Compound	Case	Functional	Remark	Initial-state In 1s core-electron binding energy (CEBE) relative to the mean of all In atoms, averaged across the 3 with bonds to 5 O [eV]	Initial-state In 1s core-electron binding energy (CEBE) relative to the mean of all In atoms, averaged across the 7 with bonds to 6 O [eV]
non-crystalline In-Zn oxide of metal composition In:Zn = 1:5	12 In atoms, no defects, quench #5	DFT-r2SCAN	not checked against measurements; a learned potential made the glass	0.13	-0.16